With r2SCAN meta-GGA, we obtain for Co3Ge2Si (P-6) a heat of formation of -0.16 eV atom⁻¹.